First-principles data

Hg2MgS2Se(100) surface (No. 119), slab thickness = 4.2 Å
functional: PET-MAD-S 1.6 (machine-learned potential)
γ_surf: 0.29 J/m²

Sr2CaF6(11-20) surface (No. 164), slab thickness = 7.9 Å
functional: PBE+D3
γ_surf: 0.79 J/m²

CuPt-ordered InGaAs2 (R3m), (11-20) surface, 4.2 Å film
functional: PET-OMat-S+D3(BJ) (machine-learned potential)
γ_surf: 0.59 J/m²

CeFeSi(100) surface (No. 129), slab thickness = 6.0 Å
functional: GGA-PBEsol
γ_surf: 1.61 J/m²

NaCl-type ytterbium monotelluride(001) surface, slab thickness = 6.2 Å
functional: GGA-PBEsol
γ_surf: 0.42 J/m²

Al2InGa2P3As2(010) surface (No. 8), slab thickness = 6.0 Å
functional: r²SCAN
remark: doubtful: it includes the strain energy of another functional's geometry
γ_surf: 0.87 J/m²

alpha-vanadia(010) surface (No. 59), slab thickness = 5.8 Å
functional: MACE-MPA-0 (machine-learned potential)
γ_surf: 0.60 J/m²

Au3Bi(100) surface (No. 59), slab thickness = 6.8 Å
functional: GGA-PBE
remark: doubtful: it includes the strain energy of another functional's geometry
γ_surf: 0.64 J/m²

Mg2PCl(11-20) surface (No. 187), slab thickness = 13.4 Å
functional: GGA-PBEsol
γ_surf: 0.32 J/m²

AgCoAl (I4mm), (100) surface, 5.8 Å film
functional: GGA-PBEsol
γ_surf: 1.93 J/m²

NaSnN (P63mc), (11-20) surface, 8.3 Å film
functional: r²SCAN
remark: doubtful: it includes the strain energy of another functional's geometry
γ_surf: 0.91 J/m²

magnesium orthostannate(100) surface (No. 55), slab thickness = 5.2 Å
functional: PBE+D3
remark: doubtful: it includes the strain energy of another functional's geometry
γ_surf: 1.75 J/m²

Zr2Fe (I4/mcm), (101) surface, 8.3 Å film
functional: SevenNet-0 (machine-learned potential)
γ_surf: 1.65 J/m²

face-centered tetragonal indium metal(001) surface, slab thickness = 4.5 Å
functional: PET-OMAD-S (machine-learned potential)
remark: doubtful
γ_surf: 0.50 J/m²
measured: In (I4/mmm): mean surface energy 0.6 J/m²

NaIn2(10-11) surface (No. 191), slab thickness = 5.5 Å
functional: GGA-PBE
γ_surf: 0.33 J/m²

zinc-blende boron monophosphide(110) surface (No. 216), slab thickness = 11.3 Å
functional: GGA-PBEsol
remark: doubtful: it includes the strain energy of another functional's geometry
γ_surf: 2.19 J/m²